Simulation summary

Q: What does rev-vdW-DF2 give for Mo(CH2CHCH2)(CO)2 adsorbed on the Mo(111) surface (remark: this method missed its lab check)?
A: The formation energy referenced to solid Mo and gas-phase CH4, H2O and H2 is 3.02 eV.

Task: estimate the DD-PBE0 result for a peroxide center from intrinsic hole trapping (q = +2) in low-density amorphous InGaZnO4 at 5.53 g/cc (on atoms within a few Å of an O site at the top of the valence band, originally bonded to Zn at 1.89 Å, Zn at 1.91 Å, In at 2.13 Å, Fermi level at the conduction band minimum, against the perfect film) (remark: a learned potential made the glass; not checked against measurements, and a related check on crystals missed; one site in one model).
Answer: formation energy of the defect in the +2 charge state 4.55 eV

Q: What does DD-PBE0 give for an interstitial O2 molecule in amorphous In-Ga-Zn oxide (In:Ga:Zn = 4:1:1) (at a site beside a void where it rests at charge 0 as a triplet O2 molecule, with O bonded to no metal, and O bonded to In at 2.48 Å, Fermi level at the conduction band minimum, against O2 gas) (remark: a learned potential made the glass; not checked against measurements, and a related check on crystals missed; without dispersion; one site in one model)?
A: The formation energy of the defect in the 0 charge state is 1.54 eV.

Q: What does optB88-vdW//rev-vdW-DF2 give for CH3CC adsorbed on the Rh(111) surface (remark: the same calculation in rev-vdW-DF2 missed its lab check)?
A: The formation energy ΔEf with respect to gaseous CH4 and H2 is 2.92 eV.

Q: What does r²SCAN give for a substitutional fluorine impurity (F_O) in amorphous In-Ga-Zn-O of composition In:Ga:Zn = 2:1:1 (at an O site originally bonded to Zn at 1.91 Å, Zn at 1.95 Å, In at 2.13 Å, In at 2.14 Å, Fermi level at the conduction band minimum, against ½F2 and ½O2) (remark: a learned potential made the glass; not checked against measurements; one site in one model; may include the glass's own relaxation)?
A: The formation energy of the defect in the +1 charge state is -0.70 eV.

Task: estimate the optB88-vdW//rev-vdW-DF2 result for Ti(HF)NF3 adsorbed on the N/Ti-terminated TiN(100) surface (remark: the same calculation in rev-vdW-DF2 missed its lab check; some starts fell apart, so it may be short-lived).
Answer: formation energy referenced to solid Ti and gas-phase HF, NH3 and H2 -7.93 eV

Q: What does RPBE//rev-vdW-DF2 give for adsorbed Mo(NH2)F on β-phase Mo2N(001) with a mixed Mo–N termination (remark: the same calculation in rev-vdW-DF2 missed its lab check)?
A: The formation energy referenced to solid Mo and gas-phase HF, NH3 and H2 is -0.83 eV.

Task: estimate the r2SCAN+rVV10//rev-vdW-DF2 result for SiBr adsorbed on Si/Ti-terminated C54-TiSi2(131) (axes a < b < c) (remark: the same calculation in rev-vdW-DF2 missed its lab check; some starts fell apart, so it may be short-lived).
Answer: ΔE_form with SiH4, HBr and H2 gases as the energy reference -1.40 eV

Task: estimate the optB88-vdW//rev-vdW-DF2 result for CNC(CH2)NC adsorbed on Ru(0001) precovered with 3.9 CN per nm² (1.02 nm² cell) (remark: the same calculation in rev-vdW-DF2 missed its lab check on clean surfaces; the layer rearranges into a higher form than its reference, and a lower one may exist).
Answer: ΔE_form with CH4, NH3 and H2 gases as the energy reference 5.84 eV and shift in adsorption energy vs. the clean surface (positive if weaker) 0.47 eV

Q: What does rev-vdW-DF2 give for CHC on Ni-terminated δ-Ni2Si(100), axes b < a < c (remark: this method missed its lab check)?
A: The formation energy ΔEf with respect to gaseous CH4 and H2 is 3.24 eV.

Task: estimate the RPBE//rev-vdW-DF2 result for CH2CNCH2/θ-CuAl2(001) (Al-terminated) (remark: the same calculation in rev-vdW-DF2 missed its lab check; the surface itself rearranges).
Answer: ΔE_form with CH4, NH3 and H2 gases as the energy reference 3.96 eV

Task: estimate the RPBE//rev-vdW-DF2 result for Ta(CH3)3 on Si-terminated TaSi2(10-12) (remark: the same calculation in rev-vdW-DF2 missed its lab check; the surface itself rearranges).
Answer: E_f [reference phases: Ta(s), CH4(g), H2(g)] 2.62 eV

Task: estimate the r²SCAN result for a-In-Ga-Zn-O (In:Ga:Zn = 3:2:1) containing an F_i defect (mean over sites, Fermi level at the conduction band minimum, against ½F2) (remark: a learned potential made the glass; not checked against measurements).
Answer: formation energy of the defect in the -1 charge state -2.99 eV

Task: estimate the r2SCAN+rVV10//rev-vdW-DF2 result for NH2 adsorbed on the Al/Rh-terminated RhAl(110) surface (remark: the same calculation in rev-vdW-DF2 missed its lab check).
Answer: formation energy ΔEf with respect to gaseous NH3 and H2 -0.58 eV

Task: estimate the optB88-vdW//rev-vdW-DF2 result for CH3CH(CH2)NC(CH3)NCH(CH3)CH3 adsorbed on the Al/Ni-terminated NiAl(110) surface (remark: the same calculation in rev-vdW-DF2 missed its lab check).
Answer: ΔE_form with CH4, NH3 and H2 gases as the energy reference 5.90 eV

Q: What does HSE give for N on O's site in amorphous In-Zn oxide (In:Zn = 2:1) (at an O site originally bonded to Zn at 1.87 Å, In at 2.04 Å, Zn at 2.05 Å, Fermi level at the conduction band minimum, against ½N2 and ½O2) (remark: a learned potential made the glass; not checked against measurements, and a related check on crystals missed; one site in one model)?
A: The formation energy of the defect in the +1 charge state is 4.72 eV and the formation energy of the defect in the -1 charge state is 4.39 eV.

Q: What does r²SCAN give for Cl on O's site in amorphous Ga-Zn oxide (Ga:Zn = 1:2) (at an O site originally bonded to Ga at 1.83 Å, Ga at 1.85 Å, Zn at 1.99 Å, Fermi level at the conduction band minimum, against ½Cl2 and ½O2) (remark: a learned potential made the glass; not checked against measurements; one site in one model; includes a lasting rearrangement of the glass)?
A: The formation energy of the defect in the +1 charge state is 1.88 eV.

Task: estimate the r2SCAN+rVV10//rev-vdW-DF2 result for Ta(N(CH3)2)2 adsorbed on N-terminated ε-TaN(10-11) (remark: the same calculation in rev-vdW-DF2 missed its lab check).
Answer: formation energy referenced to solid Ta and gas-phase CH4, NH3 and H2 1.39 eV

Task: estimate the r2SCAN+rVV10//rev-vdW-DF2 result for W(OH)Cl4 adsorbed on Si-terminated tetragonal WSi2(112) (remark: the same calculation in rev-vdW-DF2 missed its lab check; the surface itself rearranges; some starts fell apart, so it may be short-lived).
Answer: formation energy referenced to solid W and gas-phase HCl, H2O and H2 -4.10 eV

Q: What does RPBE//rev-vdW-DF2 give for atomic Si adsorbate/CoAl(110) (mixed Al/Co termination) (remark: the same calculation in rev-vdW-DF2 missed its lab check)?
A: The formation energy ΔEf with respect to gaseous SiH4 and H2 is -0.45 eV.

Task: estimate the rev-vdW-DF2 result for MoH2Cp adsorbed on Si-terminated hexagonal MoSi2(10-11) (remark: this method missed its lab check).
Answer: E_f [reference phases: Mo(s), CH4(g), H2(g)] 3.56 eV

Q: What does r²SCAN give for N on O's site in amorphous In-Ga-Zn oxide (In:Ga:Zn = 2:3:1) (at an O site originally bonded to Ga at 1.85 Å, Ga at 2.02 Å, In at 2.09 Å, Fermi level at the conduction band minimum, against ½N2 and ½O2) (remark: a learned potential made the glass; not checked against measurements, and a related check on crystals missed; one site in one model; includes a lasting rearrangement of the glass)?
A: The formation energy of the defect in the -1 charge state is 4.12 eV.

Task: estimate the r²SCAN result for the F-for-O substitution in amorphous In-Zn oxide with 1 In to every 2 Zn (at an O site originally bonded to Zn at 1.86 Å, Zn at 1.90 Å, Zn at 1.90 Å, Fermi level at the conduction band minimum, against ½F2 and ½O2) (remark: a learned potential made the glass; not checked against measurements; one site in one model; in a larger cell the conduction band may take its electrons).
Answer: formation energy of the defect in the -1 charge state 1.23 eV

Task: estimate the r2SCAN+rVV10//rev-vdW-DF2 result for COOH adsorbed on the Co/Si-terminated CoSi(100) surface (remark: the same calculation in rev-vdW-DF2 missed its lab check; the slab's lower magnetic state isn't used).
Answer: ΔE_form with H2O, CH4 and H2 gases as the energy reference 1.06 eV

Task: estimate the r²SCAN result for interstitial H near the interface of Si3N4 on Si(001) (0.2 Å into the Si from interface 2, bonded to 1 N at charge +1, bonded to 1 Si at charge -1, Fermi level at the VBM of Si, against H2 molecules) (remark: one site in one model; includes a wider rearrangement of the stack; not checked against measurements).
Answer: formation energy, charge state -1 1.60 eV

Q: What does HSE give for the N-for-O substitution in amorphous In-Ga oxide with 1 In to every 2 Ga (mean over 3 sites with 1 In + 3 Ga around the defect's anion, Fermi level at the conduction band minimum, against ½N2 and ½O2) (remark: a learned potential made the glass; not checked against measurements, and a related check on crystals missed)?
A: The formation energy of the defect in the -1 charge state is 3.49 eV.

Q: What does rev-vdW-DF2 give for CHCCH adsorbed on Si-terminated CoSi2(111) precovered with 16.1 Si per nm² (1.12 nm² cell) (remark: this method missed its lab check on clean surfaces)?
A: The formation energy ΔEf with respect to gaseous CH4 and H2 is 4.46 eV and the shift in adsorption energy vs. the clean surface (positive if weaker) is 0.22 eV.

Q: What does rev-vdW-DF2 give for Hf(HI)(NH)I3 adsorbed on the Hf/N-terminated HfN(100) surface (remark: this method missed its lab check; the program warned about an electronic state; some starts fell apart, so it may be short-lived)?
A: The formation energy referenced to solid Hf and gas-phase HI, NH3 and H2 is -9.41 eV.

Task: estimate the optB88-vdW//rev-vdW-DF2 result for Ta(CH3NCH2)(N(CH3)2) adsorbed on Al-terminated Al3Ta(110) (remark: the same calculation in rev-vdW-DF2 missed its lab check).
Answer: formation energy referenced to solid Ta and gas-phase CH4, NH3 and H2 2.45 eV

Task: estimate the optB88-vdW//rev-vdW-DF2 result for Ru(CH3C(CH)C(CH2)CH3) adsorbed on Ru/Si-terminated CsCl-type RuSi(110) (remark: the same calculation in rev-vdW-DF2 missed its lab check).
Answer: E_f [reference phases: Ru(s), CH4(g), H2(g)] 5.83 eV

Q: What does r²SCAN give for O interstitial in amorphous Ga2O3 (at a site where it rests at charge 0 as a peroxide ion, with O bonded to Ga at 1.93 Å, Ga at 1.96 Å, and O bonded to Ga at 2.03 Å, Ga at 2.12 Å, Fermi level at the conduction band minimum, against ½O2) (remark: a learned potential made the glass; not checked against measurements, and a related check on crystals missed; a single hole may be bound too weakly; one site in one model; a lower form of another sort isn't counted)?
A: The formation energy of the defect in the -1 charge state is -0.08 eV.

Q: What does HSE give for an O vacancy in amorphous In-Ga-Zn oxide (In:Ga:Zn = 3:1:1) (mean over 3 sites with 3 In + 1 Zn around the O site, Fermi level at the conduction band minimum, against ½O2) (remark: a learned potential made the glass; not checked against measurements)?
A: The formation energy of the defect in the +2 charge state is 3.07 eV.